First-principles data

| Compound | Case | Functional | Remark | Initial-state Ga 1s core-level shift (CLS) from the mean Ga binding energy in the defect-free film [eV] | Initial-state contribution to the Ga 1s binding energy shift, referenced to the same atom with no defect present [eV] |
|---|---|---|---|---|---|
| InGaZnO4 with an amorphous structure | Ga atom (bonded to 4 O; 3.97 Å from the defect) at interstitial H (charge -1; as H on metal; nearest metals Zn at 1.6 Å, Zn at 1.7 Å, Ga at 2.5 Å, Ga at 2.8 Å and In at 3.5 Å) | DFT-r2SCAN | not checked against measurements; a learned potential made the glass; usually not the lowest form at this charge; includes a lasting rearrangement of the glass; without the cell's charged background, about 0.2 eV higher per unit of positive charge; with the core hole its sign may differ | -0.06 | 0.07 |